{"formula": "bare m-HfO₂(-111) surface", "case": "ordered monolayer of the carboxylic acid C5H10O2 (R-COOH → RCOO* + H*, R = butyl, H* on a surface anion)", "xc": "r2SCAN+rVV10 on rev-vdW-DF2 geometries", "remark": "this kind of calculation missed its lab check", "preferred areal density based on per-molecule energy (2.29 versus 4.58) [molecules/nm²]": 2.29}